DFT results

formula  method  remark  result
FePd(100) on a t-ZrO₂(100) substrate  r2SCAN+rVV10  this method failed a lab check: work of separation  work of separation 1.98 J/m²
LiCl(100) on a FeSe₂(010) substrate  r2SCAN+rVV10  -  work of separation 0.353 J/m²; shortest distance across 2.44 Å; interface dipole -0.765 eV